Simulation summary

transition-state theory on HSE06-D3(BJ)//r2SCAN+rVV10 run on OH-terminated amorphous HfO2 (6.7 OH nm⁻²), reaction O-H* + Y(MeCp)3 → O-Y(MeCp)2* + MeCpH (Y(MeCp)3 = tris(methylcyclopentadienyl)yttrium) at a full inhibitor layer of butanethiol (bound by BuSH + OH* → C4H9S* + H2O; 3.3 per nm²), less one molecule per cell,, 1.19 nm² supercell, gas pressure 10 Pa (remark: not checked against measurements; an unconfirmed saddle; one patch of a glass that a learned potential made; with estimated vibrations) finished: Arrhenius activation energy of the surface reaction starting from the adsorbed state at 250 °C = 0.88 eV, lg(k/s⁻¹) for the reaction starting from the adsorbed state, 250 °C = 4.6, log10 of the backward rate constant (s⁻¹) at 250 °C = 6.9, lg of the reactive collision probability at the surface at 250 °C = -1.4
r2SCAN+rVV10 run on TiN(111), with a full layer of O in the places of the next N, and H on one O in three, reaction C5H13O2Si* + H2 → C5H14O2Si + H* at a full inhibitor layer of trimethoxy(propyl)silane (bound by Si(nPr)(OMe)3 + H* → SiC5H13O2* + CH4O; 1.8 per nm²), 1.62 nm² cell finished: dTS(Si–H) of the bond formed in the reaction = 1.76 Å, dTS(H–O) of the bond formed in the reaction = 1.47 Å, H-H distance at the transition state, for a bond that the reaction breaks = 0.85 Å, dTS(Si–O) of the bond cleaved in the reaction = 2.42 Å, lower limit on the imaginary-mode wavenumber at the TS = 630 cm⁻¹